DFT results

IrSF (P3m1); r²SCAN+D3(BJ) (remark: doubtful); electron effective mass 1.28 m₀
Sr2GeO4 (I4/mmm); PBEsol (remark: doubtful: it relaxed to a cell whose proportions differ from the given one's by over 8%); electron effective mass 0.40 m₀
MoCu2Se4 (I-42m), nanosheet, thickness of 2 layers; optPBE-vdW; electron effective mass 0.98 m₀
BiGaO3 (Pmc21); EV93; electron effective mass 0.48 m₀
ZrGeO4 (P4/nbm); HISS; electron effective mass 1.22 m₀
ZrSn4S10 (C2/m); rVV10 (remark: doubtful); electron effective mass 0.76 m₀
MgN6 (Fddd); HLE16; electron effective mass 2.94 m₀
Al8GaIn3As12 (Cm); SCAN; electron effective mass 0.10 m₀